DFT results

Q: What does PBE+D3(BJ) give for Bi₂Sb₂S₃Te₃ (Cm, monoclinic)?
A: The average electron effective mass is 0.17 m_0.